Calculations on TiZr4Pb5O15 [P1, no. 1] with r²SCAN yield a number of 6s electrons per lead atom in filled states of 1.8, a lead 6s band centre (filled states only, valence band top at zero) of -5.54 eV, a number of 6p electrons per lead atom in filled states of 0.9, a lead 6p band centre (filled states only, valence band top at zero) of -3.00 eV, a number of 4d electrons per zirconium atom in filled states of 1.8 and a zirconium 4d band centre (filled states only, valence band top at zero) of -3.36 eV.

Calculations on Ir2MgSi [P4/mmm, no. 123] with r²SCAN yield a number of 5d electrons per iridium atom in filled states of 8.3, a barycentre of the filled part of the Ir 5d band referenced to the Fermi energy of -3.35 eV, a number of 3p electrons per silicon atom in filled states of 2.8 and a barycentre of the filled part of the Si 3p band referenced to the Fermi energy of -5.77 eV.

Calculations on C13H13NO4 [P-1, no. 2] with r2SCAN+rVV10 yield a number of 2p electrons per nitrogen atom in filled states of 3.0 and a nitrogen 2p band centre (filled states only, valence band top at zero) of -6.70 eV.

With r²SCAN, we obtain for Sc6C2S [P-31m, no. 162] a number of 3d electrons per scandium atom in filled states of 1.8, a barycentre of the filled part of the Sc 3d band referenced to the Fermi energy of -1.93 eV, a number of 2p electrons per carbon atom in filled states of 3.5, a barycentre of the filled part of the C 2p band referenced to the Fermi energy of -2.46 eV, a number of 3p electrons per sulfur atom in filled states of 4.7 and a barycentre of the filled part of the S 3p band referenced to the Fermi energy of -5.35 eV.